Computed values

r2SCAN+rVV10 gives BaPdSr3 [I4mm] an elastic constant C11 of 33.9 GPa, an elastic constant C12 of 10.1 GPa, an elastic constant C13 of 7.6 GPa, an elastic constant C33 of 21.1 GPa, an elastic constant C44 of 9.0 GPa and an elastic constant C66 of 10.6 GPa.
r2SCAN+U gives F6Ga2Mn [C2/c] (remark: elastically unstable) an elastic constant C44 of 0.9 GPa, an elastic constant C55 of 15.5 GPa, an elastic constant C66 of 23.3 GPa, an elastic constant C15 of 0.4 GPa, an elastic constant C25 of 2.1 GPa and an elastic constant C35 of 10.3 GPa.
DFT (r2SCAN) gives GePdTi [P-62m] an elastic constant C11 of 249 GPa, an elastic constant C12 of 116 GPa, an elastic constant C13 of 133 GPa, an elastic constant C33 of 207 GPa and an elastic constant C44 of 83.2 GPa.
DFT (r2SCAN) predicts that TiCoRuGa [F-43m] has an elastic constant C11 of 372 GPa, an elastic constant C12 of 146 GPa and an elastic constant C44 of 124 GPa.
r2SCAN+rVV10 predicts that Ba8Ga2Pt [C2/m] has an elastic constant C11 of 16.6 GPa, an elastic constant C12 of 10.3 GPa, an elastic constant C13 of 7.8 GPa, an elastic constant C22 of 23.5 GPa, an elastic constant C23 of 9.9 GPa and an elastic constant C33 of 16.3 GPa.
DFT (r2SCAN) gives Nb3Zn [Pm-3n] an elastic constant C11 of 295 GPa, an elastic constant C12 of 103 GPa and an elastic constant C44 of 37.4 GPa.
DFT (r2SCAN) predicts that Ce2Rh3Si5 [Ibam] has an elastic constant C44 of 94.1 GPa, an elastic constant C55 of 61.6 GPa and an elastic constant C66 of 92.2 GPa.
DFT (r2SCAN) predicts that BaO3Sn [R-3] has an elastic constant C15 of 14.2 GPa.
DFT (r2SCAN) gives Cu6GeZn2 [P-1] an elastic constant C24 of -0.7 GPa, an elastic constant C25 of 28.1 GPa, an elastic constant C26 of 3.9 GPa, an elastic constant C34 of 5.7 GPa, an elastic constant C35 of 1.3 GPa and an elastic constant C36 of 4.0 GPa.
DFT (r2SCAN) gives CuMg2Pd [P4/mmm] an elastic constant C11 of 157 GPa, an elastic constant C12 of 30.5 GPa, an elastic constant C13 of 81.4 GPa, an elastic constant C33 of 107 GPa, an elastic constant C44 of 63.4 GPa and an elastic constant C66 of 15.2 GPa.
DFT (r2SCAN) gives V4GaAl3 [C2/m] an elastic constant C11 of 216 GPa, an elastic constant C12 of 101 GPa, an elastic constant C13 of 73.1 GPa, an elastic constant C22 of 146 GPa, an elastic constant C23 of 75.6 GPa and an elastic constant C33 of 179 GPa.
DFT (r2SCAN) gives BaLaPd10 [Pmmm] an elastic constant C11 of 199 GPa, an elastic constant C12 of 96.3 GPa, an elastic constant C13 of 91.0 GPa, an elastic constant C22 of 168 GPa, an elastic constant C23 of 94.9 GPa and an elastic constant C33 of 168 GPa.
DFT (r2SCAN) gives Ca2O5SnZn [Cmc21] an elastic constant C11 of 269 GPa, an elastic constant C12 of 67.7 GPa, an elastic constant C13 of 17.2 GPa, an elastic constant C22 of 221 GPa, an elastic constant C23 of 46.2 GPa and an elastic constant C33 of 4.8 GPa.
r2SCAN+rVV10 predicts that Cl2NbSe2 [P-1] has an elastic constant C11 of 78.9 GPa, an elastic constant C12 of 39.5 GPa, an elastic constant C13 of 9.2 GPa, an elastic constant C22 of 106 GPa, an elastic constant C23 of 9.6 GPa and an elastic constant C33 of 29.0 GPa.
r2SCAN+rVV10 gives MgP2Sr2 [Ibam] an elastic constant C44 of 27.3 GPa, an elastic constant C55 of 34.0 GPa and an elastic constant C66 of 28.3 GPa.
DFT (r2SCAN) gives Au4InMg2Y [R-3m] an elastic constant C11 of 147 GPa, an elastic constant C12 of 62.1 GPa, an elastic constant C13 of 66.8 GPa, an elastic constant C33 of 83.5 GPa, an elastic constant C44 of 27.4 GPa and an elastic constant C14 of -11.3 GPa.